Computed values

| Compound | Symmetry | System | Functional | Result |
|---|---|---|---|---|
| lithium niobate (LiNbO3) | No. 161 | LiNbO3-type crystal, 1D strain normal to (10-10), transverse cell dimensions held constant | DFT (r2SCAN) | distance between the Li-O neighbours that the load stretches most (at 0% tensile strain) 2.049 Å; distance between the Li-O neighbours that the load stretches most (at 1.2% tensile strain) 2.078 Å; distance between the Li-O neighbours that the load stretches most (at 3% tensile strain) 2.132 Å; distance between the Li-O neighbours that the load stretches most (at 6% tensile strain) 2.237 Å; distance between the Li-O neighbours that the load stretches most (at 7.5% tensile strain) 2.339 Å; distance between the Li-O neighbours that the load stretches most (at 8.2% tensile strain) 2.448 Å |
| lithium tantalate (LiTaO3) | No. 161 | LiNbO3-type, uniaxial tension along [2-1-10], other stress components relaxed | DFT (r2SCAN) | distance between the Li-O neighbours that the load stretches most (at 8.8% tensile strain) 2.550 Å; distance between the Li-O neighbours that the load stretches most (at 10% tensile strain) 2.702 Å; distance between the Li-O neighbours that the load stretches most (at 12.5% tensile strain) 2.974 Å; distance between the Li-O neighbours that the load stretches most (at 15% tensile strain) 3.209 Å |